Compound, Space group, Case, Functional, Result
MnGa2O4, #74, -, r²SCAN+U, formation energy -2.10 eV/atom
SeIBr, #33, -, r²SCAN+D4, density 4.29 g/cm³; energy above competing phases 58 meV/atom
LaMnIn, #74, -, DFT (r2SCAN), theoretical band gap 0.00 eV
Mn5O9, #12, "double counting: following, kelvin: 600", PBEsol+DMFT at 600 K, magnetic ions' share of the states at the poorer edge of that gap 50 %
Hg2MoSe2, P3m1, -, HSEsol, volume 22.6 Å³/atom
NaMgP, #194, -, hybrid DFT (HSE06), theoretical band gap 1.95 eV
Tl3MoCl5, P21/m, -, r²SCAN+U+rVV10, largest atomic moment 2.65 μB; magnetisation 0.00 T; lead of parallel spins over the best other order -106 meV per magnetic atom
RbAuBr3, #139, -, hybrid DFT (HSE06), theoretical least direct gap 0.65 eV